Simulation summary

Compound; Space group; System; Functional; Remark; Result
VPbO2; R-3m; +2% uniaxial strain along [11-20], other dimensions held; PBEsol; -; "density of states within about 0.2 eV of the Fermi level 0.952 states/eV per atom; mean Fermi velocity 2.225 10⁵ m/s; spin polarisation near the Fermi level 89.82 %; largest spin moment on one atom 1.494 μB; energy relative to the unstrained cell 2.243 meV/atom; uniaxial stress, positive in tension 3.153 GPa"
D03 Mg3La; -; -; PBEsol; doubtful: the k-mesh, or the interpolation on it, may be too coarse; "density of states within about 0.2 eV of the Fermi level 0.485 states/eV per atom; mean Fermi velocity 5.821 10⁵ m/s"
Sr2LaTaO6; R-3; -; B3LYP; -; bulk modulus 124 GPa
Ti2RhPdGa2; No. 187; -; PET-OMAD-S (machine-learned potential); -; volume 14.5 Å³/atom
SrMg2S3; P-3m1; -; PBEsol; without LO-TO splitting; highest zone-center phonon frequency 354 cm-1
NbZrCN; No. 160; -; PBEsol; without LO-TO splitting; highest zone-center phonon frequency 628 cm-1
NbSiC2; P63mc; -; HSE06; -; theoretical band gap 0.00 eV
AlB3As4; R3m; on the lattice of AlB3P4; PET-MAD-S 1.6 (machine-learned potential); -; lowest optical phonon at the zone centre (negative if imaginary) 52.40 cm⁻¹
ZnAlGaSe3Te; No. 1; -; r2SCAN+D4; -; theoretical band gap 2.18 eV
Ga4PNSb2; Pmm2; -; HSE06; without LO-TO splitting; highest zone-center phonon frequency 523 cm-1
MgCdSeS; P1; -; r2SCAN+rVV10; -; volume 24.6 Å³/atom
Ba2CdCaSe4; P2/m; -; PBEsol; -; "lowest optical phonon at the zone centre (negative if imaginary) 38.79 cm⁻¹; mean electronic relative permittivity 6.923; long-wavelength refractive index (mean over directions) 2.631"
LiAlS2O8; No. 12; -; r2SCAN+D3(BJ); -; hole mass (harmonic mean over directions) 1.821 m_e
CrFe4Co; F-43m; -; PBEsol; doubtful; volume 11.0 Å³/atom
RbInBr3; Imm2; -; optB86b-vdW; doubtful; hole mass (harmonic mean over directions) 1.535 m_e
MgTiRhGa; No. 216; -; r2SCAN; -; hole mass (harmonic mean over directions) 0.873 m_e
Ti2As; No. 189; -; PET-MAD-S 1.6 (machine-learned potential); -; formation energy -0.96 eV/atom
CoPt8; No. 139; -; LDA; -; "density of states within about 0.2 eV of the Fermi level 1.463 states/eV per atom; spin polarisation near the Fermi level -33.64 %; largest spin moment on one atom 1.968 μB"
Pd3InCu2; No. 164; -; r2SCAN; -; formation energy -0.10 eV/atom
α-Si3N4; -; under +6.75% shear between [0001] and [11-20]; PBEsol; -; "energy relative to the unstrained cell 18.45 meV/atom; shear stress 8.354 GPa"
K2TiBr4Cl2; I4/mmm; -; PBEsol; -; volume 28.7 Å³/atom
ZrGa7; No. 225; -; PBEsol; -; formation energy -0.20 eV/atom
CoCu2Al; Pmmm; -; r2SCAN; -; volume 11.5 Å³/atom
Al4AsP3; Pmm2; -; rSCAN; -; theoretical band gap 1.68 eV